Simulation summary

Formula	Case	Method	Remark	Energy of mixing from MoS2 and WS2 as such sheets [meV/atom]
MoW3S8	ultrathin sheet	PET-OMat-S+D3(BJ) (machine-learned potential)	doubtful: the cell and its end members may not have kept one structure	-0.531
MoWS4	sheet	Stillinger-Weber (force field)	doubtful: the cell and its end members may not have kept one structure	0.067